Computed values

Calculations on rhombohedral AsRbSn (space group R3m, #160) with PBEsol0 yield a calculated band-gap energy of 1.36 eV.